Calculated properties

formula; space group; system; theory; result
orthorhombic Ta2S5; Cmmm, orthorhombic; -; optB86b-vdW; density of electronic states g(E) within roughly 0.2 eV on either side of the Fermi level 0.534 states/eV per atom
hexagonal NbZr2N; P63/mmc, hexagonal; -; HSEsol; density of electronic states g(E) within roughly 0.2 eV on either side of the Fermi level 0.696 states/eV per atom
V3Ru; Immm; on the lattice of Nb3Ru; DFT-LDA; "density of electronic states g(E) within roughly 0.2 eV on either side of the Fermi level 0.926 states/eV per atom; mean magnitude of the group velocity on the Fermi surface 3.118 10⁵ m/s"
ZrNi2Si2; I4/mmm; +1.5% uniaxial strain along [001], other dimensions held; HSE06 hybrid DFT; "density of electronic states g(E) within roughly 0.2 eV on either side of the Fermi level 0.375 states/eV per atom; ΔE vs. the undeformed cell 2.681 meV atom⁻¹; uniaxial normal stress (compression negative) 4.133 GPa"
tetragonal NiSrGe; P4/nmm, tetragonal; -; WC; density of electronic states g(E) within roughly 0.2 eV on either side of the Fermi level 0.808 states/eV per atom
tetragonal NiIr5; P4/mmm, tetragonal; (110) plane strained biaxially by +2%; HSE12; "density of electronic states g(E) within roughly 0.2 eV on either side of the Fermi level 0.610 states/eV per atom; ΔE vs. the undeformed cell 21.24 meV atom⁻¹; average in-plane stress (tensile positive) 12.07 GPa"
orthorhombic Ga2Ag3Ca; Cmmm, orthorhombic; (001) plane strained biaxially by +1%; HSE06 hybrid DFT; "density of electronic states g(E) within roughly 0.2 eV on either side of the Fermi level 0.279 states/eV per atom; ΔE vs. the undeformed cell 1.633 meV atom⁻¹; average in-plane stress (tensile positive) 1.262 GPa"
tetragonal Pd5ScSi; P4/mmm, tetragonal; -; MS-PBEl; density of electronic states g(E) within roughly 0.2 eV on either side of the Fermi level 0.187 states/eV per atom
hexagonal AgY3Mg3Si2; P-62m, hexagonal; -; HSE06 hybrid DFT; density of electronic states g(E) within roughly 0.2 eV on either side of the Fermi level 0.240 states/eV per atom
tetragonal CuZnBa2; P4/mmm, tetragonal; -; DFT (PBEsol); "density of electronic states g(E) within roughly 0.2 eV on either side of the Fermi level 1.089 states/eV per atom; Voigt–Reuss–Hill shear modulus 14.80 GPa; isotropic Young's modulus in the Voigt–Reuss–Hill (VRH) scheme 37.25 GPa; elastic stiffness c11 45.05 GPa; elastic stiffness c12 15.50 GPa; elastic stiffness c13 16.88 GPa"
ZrSi2-type hafnium digermanide; -; uniaxially strained by +2% along [001]; DFT (PBEsol); "density of electronic states g(E) within roughly 0.2 eV on either side of the Fermi level 0.268 states/eV per atom; ΔE vs. the undeformed cell 3.476 meV atom⁻¹; uniaxial normal stress (compression negative) 3.294 GPa"
tetragonal SnCuPd2; P4/mmm, tetragonal; -; DFT (PBEsol); "density of electronic states g(E) within roughly 0.2 eV on either side of the Fermi level 0.380 states/eV per atom; mean magnitude of the group velocity on the Fermi surface 6.982 10⁵ m/s; direction-averaged ωp 6.305 eV; Drude ħω_p (ab-plane component) 5.486 eV; c-axis Drude plasma frequency 7.686 eV; ρ × λ (directional average) 10.32 10⁻¹⁶ Ω m²"